1. cation-deficient wurtzite Al0.67Sc0.33N with 6.25% of cation sites vacant to compensate Ge on 18.8% of cation sites, zero stress, one Al20Sc16Ge9N48 special quasirandom structure (SQS): DFT (PBEsol) piezoelectrically stiffened longitudinal sound velocity along the c axis 7.59 km/s
2. MnP-type NiSi [Pnma], O_i diffusion, path: the lowest for long-range travel along one line: DFT (PBEsol) (remark: a rival form or path lies close; not checked against measurements) ΔP_min, lowest principal value of the transition-state elastic dipole tensor less the orientational average of the ground-state one (P > 0 for expansion) -5.8 eV, ΔP2 (ΔP1 ≤ ΔP2 ≤ ΔP3), principal values of the saddle-point elastic dipole minus the orientation-averaged ground-state dipole, positive = expansive -1.8 eV, highest principal value of the activation elastic dipole tensor (saddle point minus orientation-averaged ground state, positive for expansion) 6.7 eV